Calculated properties

With r2SCAN on HSE06 geometries, we obtain for a S substitutional on O neighboring an In substitutional on Hf (SO–InHf) in monoclinic HfO<sub>2</sub> (charge 0, spin 1/2, on the O site with 3 Hf at a mean 2.08 Å, about C1 symmetry, nucleus: Hf with 7 O at 2.07 to 2.24 Å and 1 S at 2.82 Å, 2.82 Å from the atom with the most spin) (remark: this charge is never the stable one; the isotropic part lacks core polarization) a ¹⁷⁷Hf isotropic hyperfine parameter a<sub>iso</sub> of -12.3 MHz and a ¹⁷⁷Hf anisotropic hyperfine parameter b (A∥ = a + 2b) of 0.34 MHz.